DFT results

| Formula | Space group | System | Theory | Remark | Result |
|---|---|---|---|---|---|
| triclinic Cd$_6$S$_4$SeTe | P1, No. 1 | $\mathrm{Zn_{Cd}}$ (next to 3 S and 1 Se), 1-in-24 replacement | r2SCAN | - | substitution energy -0.01 eV |
| monoclinic Ga$_2$AlNAs$_2$ | Cm, No. 8 | - | PBEsol | without LO-TO splitting | highest zone-center phonon 657 cm-1 |